At the LDA level, a 5-layer stack of WS2 in AbA BcB CaC BcB CaC stacking (stacking sequence read from the bottom up, capital letters denote anions) (remark: not checked against measurements; the LDA lacks long-range dispersion) shows a binding energy per interface between layers of 12.10 meV/Å².